{"formula": "ordered CuScS1.5Te0.5", "sg": "C2, No. 5", "xc": "r²SCAN", "electron effective mass [m_e]": 0.58}
{"formula": "ordered Hf0.25Ti0.75N", "sg": "Pmm2, No. 25", "xc": "GGA-PBEsol", "formation energy [eV/atom]": -1.80}
{"formula": "In2Al2SbAs3", "sg": "P-4m2", "case": "+1.5% uniaxial strain along [001]", "xc": "MACE-MPA-0 (machine-learned potential)", "remark": "without LO-TO splitting", "highest zone-center phonon [cm-1]": 319}
{"formula": "HfAl2Mn3", "sg": "P4/mmm, No. 123", "case": "shear strain of +1.8% between the [100] and [001] directions", "xc": "AM05", "magnetic moment [μB/atom]": 1.23}
{"formula": "K2V2Br5Cl", "sg": "Amm2", "xc": "GGA-PBEsol", "remark": "not the ground state", "volume [Å³/atom]": 28.0}
{"formula": "ordered AlP0.25As0.5Sb0.25", "sg": "P-42m, No. 111", "xc": "HISS", "theoretical smallest direct gap [eV]": 1.545}
{"formula": "Nb2Os3Sn2", "sg": "R3m, No. 160", "xc": "evGW0@r²SCAN", "theoretical smallest direct gap [eV]": 0.869}
{"formula": "Zn2Ga3AlO8", "sg": "R-3m", "case": "-3% biaxial strain in the (0001) plane", "xc": "r²SCAN+D4", "mean electronic relative permittivity": 3.638, "long-wavelength refractive index (mean over directions)": 1.907, "birefringence (extraordinary less ordinary index)": 0.016}
{"formula": "TaS2", "sg": "P-3m1, No. 164", "case": "using the TaSe2 cell parameters", "xc": "HSE06+D3(BJ)", "lowest optical phonon at the zone centre (negative if imaginary) [cm⁻¹]": 218.8}
{"formula": "TiNiSi4", "sg": "R-3m, No. 166", "xc": "PET-OMat-S (machine-learned potential)", "formation energy [eV/atom]": -0.34}
{"formula": "SiSn", "sg": "P-6m2", "case": "+0.8% biaxial strain in the (0001) plane", "xc": "B3PW91", "theoretical band gap [eV]": 0.93}
{"formula": "H4SnN2F2", "sg": "C2/m, No. 12", "xc": "RPA@r²SCAN", "formation energy [eV/atom]": -0.98}